r2SCAN+rVV10 predicts that amorphous titanium hafnium zirconium aluminum oxide (Hf/(Ti+Hf+Zr+Al) = 0.25, Zr/(Ti+Hf+Zr+Al) = 0.24, Al/(Ti+Hf+Zr+Al) = 0.05) (remark: a learned potential made the glass) has a density of 5.785 g/cm³, a Young's modulus of 121 GPa, a mean coordination of the cations of 6.00, a mean bond length of 2.034 Å and a formation energy of -3.49 eV/atom.

r2SCAN+rVV10 predicts that a-GeSbTeSe (atomic ratio Ge:Sb:Te:Se = 25:20:41:14) (remark: a learned potential made the glass) has a density of 5.508 g/cm³, a Young's modulus of 23.9 GPa, a mean coordination of 2.79, a mean bond length of 2.725 Å and a formation energy of -0.0137 eV/atom.

r2SCAN+rVV10 predicts that a-Si$_{17.8}$La$_{13.9}$Zr$_{3.9}$O$_{64.3}$ (remark: a learned potential made the glass) has a density of 4.449 g/cm³, a Young's modulus of 74.6 GPa, a mean coordination of the cations of 5.53, a mean bond length of 2.146 Å and a formation energy of -3.40 eV/atom.

r2SCAN+rVV10 predicts that a-AsSbSe (atomic ratio As:Sb:Se = 40:25:35) (remark: a learned potential made the glass) has a density of 5.069 g/cm³, a Young's modulus of 22.8 GPa, a mean coordination of 2.69, a mean bond length of 2.576 Å and a formation energy of -0.0224 eV/atom.

r2SCAN+rVV10 gives a-Ti$_{23.6}$Bi$_{7.3}$Pb$_{5.5}$O$_{63.6}$ (remark: a learned potential made the glass) a density of 5.855 g/cm³, a Young's modulus of 80.6 GPa, a mean coordination of the cations of 5.67, a mean bond length of 2.124 Å and a formation energy of -2.74 eV/atom.

r2SCAN+rVV10 gives amorphous P15Si5Te50S30 (remark: a learned potential made the glass) a density of 4.235 g/cm³, a Young's modulus of 17.0 GPa, a mean coordination of 2.37, a mean bond length of 2.474 Å and a formation energy of -0.0445 eV/atom.

r2SCAN+rVV10 gives a-GeSiSe (atomic ratio Ge:Si:Se = 33:17:50) (remark: a learned potential made the glass) a density of 4.187 g/cm³, a Young's modulus of 29.8 GPa, a mean coordination of 2.99, a mean bond length of 2.412 Å and a formation energy of -0.187 eV/atom.

r2SCAN+rVV10 gives a-Ti$_{23.8}$Ge$_{6.5}$La$_{3.7}$O$_{66}$ (remark: a learned potential made the glass) a density of 4.334 g/cm³, a Young's modulus of 111 GPa, a mean coordination of the cations of 5.63, a mean bond length of 2.006 Å and a formation energy of -3.07 eV/atom.

r2SCAN+rVV10 gives amorphous Si oxynitride with 51% N (remark: a learned potential made the glass) a density of 2.740 g/cm³, a Young's modulus of 157 GPa, a mean coordination of the cations of 3.99, a mean bond length of 1.694 Å and a formation energy of -1.85 eV/atom.

a learned potential gives amorphous Al35La35Ta30 oxide a density of 6.029 g/cm³, a number density of 72.03 atoms/nm³ and a mean coordination of the cations of 5.934.

DFT-r2SCAN predicts that WNiP metallic glass (atomic ratio W:Ni:P = 50:38:12) (remark: a learned potential made the glass) has a density of 14.52 g/cm³, a mean coordination of 12.2, a mean bond length of 2.670 Å and a formation energy of 0.0660 eV/atom.

DFT-r2SCAN predicts that ZrLaAl metallic glass (atomic ratio Zr:La:Al = 55:25:20) (remark: a learned potential made the glass) has a density of 5.960 g/cm³, a mean coordination of 11.9, a mean bond length of 3.274 Å and a formation energy of -0.0328 eV/atom.

DFT-r2SCAN predicts that ZrSi metallic glass (atomic ratio Zr:Si = 73:27) (remark: a learned potential made the glass) has a density of 5.981 g/cm³, a mean coordination of 12.0, a mean bond length of 3.098 Å and a formation energy of -0.440 eV/atom.

r2SCAN+rVV10 gives amorphous As7Te54Se39 (remark: a learned potential made the glass) a density of 5.182 g/cm³, a Young's modulus of 16.9 GPa, a mean coordination of 2.22, a mean bond length of 2.630 Å and a formation energy of 0.0905 eV/atom.

r2SCAN+rVV10 predicts that a-Si–B–O–N (24.6 at.% Si, 13.2 at.% B, 48.5 at.% O and 13.7 at.% N) (remark: a learned potential made the glass) has a density of 2.279 g/cm³, a Young's modulus of 75.1 GPa, a mean coordination of the cations of 3.61, a mean bond length of 1.579 Å and a formation energy of -2.35 eV/atom.

r2SCAN+rVV10 predicts that a-Si$_{17.9}$B$_{16.1}$P$_{1.8}$O$_{64.3}$ (remark: a learned potential made the glass) has a density of 2.025 g/cm³, a Young's modulus of 38.7 GPa, a mean coordination of the cations of 3.56, a mean bond length of 1.520 Å and a formation energy of -2.74 eV/atom.